DFT results

Q: What does ωB97X-D3(BJ) give for the reaction of MoI₄ with H₂O₂ to form Mo(OOH)I₃ and HI in the gas phase?
A: The new Mo–O bond length in the first product is 1.88 Å, the Mayer bond order of the new Mo-O bond in the first product is 1.22, the Hirshfeld partial charge on the Mo atom of the first product is 0.45 e, the length of the newly formed H–I bond in the second product is 1.61 Å and the MBO of the newly formed H–I bond in product 2 is 0.99.